Pb3Si (space group P-4m2) by PBE => average DOS within approximately ±0.2 eV of the Fermi level 0.292 states/eV per atom, average vF 5.945 10⁵ m/s
Au3NiSn4 (space group P-3m1, no. 164) by PBE => average DOS within approximately ±0.2 eV of the Fermi level 0.349 states/eV per atom
La2TiScO6 (space group P4/mmm, no. 123) by WC => average DOS within approximately ±0.2 eV of the Fermi level 0.382 states/eV per atom
Mg2GeSiO6 (space group R3), +4.5% shear strain between [11-20] and [0001] by MACE-MPA-0 (machine-learned potential) => energy relative to the unstrained structure 5.202 meV/atom, shearing stress 3.879 GPa